DFT results

r²SCAN run on Chevrel-phase YMo6S8 (R-3), r2SCAN structure finished: resistivity–mean free path product for transport along a, constant-λ approximation = 103 ×10⁻¹⁶ Ω m², (ρ₀λ)_c, constant mean free path = 23.0 ×10⁻¹⁶ Ω m², resistivity times electron mean free path (same λ for all states, from the directional mean of the conductivity) = 47.6 ×10⁻¹⁶ Ω m²
r2SCAN with spin–orbit coupling run on Na2Ca2Ta3O10 (I4/mmm), r2SCAN structure finished: resistivity–mean free path product for transport along a, constant-λ approximation = 33.0 ×10⁻¹⁶ Ω m², (ρ₀λ)_c, constant mean free path = 8750 ×10⁻¹⁶ Ω m², resistivity times electron mean free path (same λ for all states, from the directional mean of the conductivity) = 49.5 ×10⁻¹⁶ Ω m²
r2SCAN with spin–orbit coupling run on BaRh2Si2 (P21/c), r2SCAN structure, axes b < c < a finished: resistivity times electron mean free path (same λ for all states, from the directional mean of the conductivity) = 36.2 ×10⁻¹⁶ Ω m²
HSE run on orthorhombic SrNbO₃ (Pnma), r²SCAN geometry, a < c < b setting finished: resistivity–mean free path product for transport along a, constant-λ approximation = 14.7 ×10⁻¹⁶ Ω m², product of bulk resistivity and electron mean free path for current along b, with constant mean free path = 15.0 ×10⁻¹⁶ Ω m², (ρ₀λ)_c, constant mean free path = 14.9 ×10⁻¹⁶ Ω m², resistivity times electron mean free path (same λ for all states, from the directional mean of the conductivity) = 14.9 ×10⁻¹⁶ Ω m²
LAK run on cubic Sc₃SnB (Pm3̄m), after r2SCAN structural relaxation finished: ρ₀λ product (constant mean free path approximation) = 59.1 ×10⁻¹⁶ Ω m²
HSE run on Rh3Se8 (R-3), r2SCAN structure finished: resistivity–mean free path product for transport along a, constant-λ approximation = 27.7 ×10⁻¹⁶ Ω m², (ρ₀λ)_c, constant mean free path = 219 ×10⁻¹⁶ Ω m², resistivity times electron mean free path (same λ for all states, from the directional mean of the conductivity) = 39.0 ×10⁻¹⁶ Ω m²
LAK run on B31 rhodium silicide (remark: not checked against measurements) finished: resistivity–mean free path product for transport along a, constant-λ approximation = 111 ×10⁻¹⁶ Ω m², product of bulk resistivity and electron mean free path for current along b, with constant mean free path = 16.8 ×10⁻¹⁶ Ω m², (ρ₀λ)_c, constant mean free path = 30.3 ×10⁻¹⁶ Ω m², ρλ averaged over directions at constant λ = 29.5 ×10⁻¹⁶ Ω m²
r²SCAN run on monoclinic NaGe₆As₆ (C2/m), r2SCAN-relaxed structure, b < c < a finished: resistivity times electron mean free path (same λ for all states, from the directional mean of the conductivity) = 37.1 ×10⁻¹⁶ Ω m²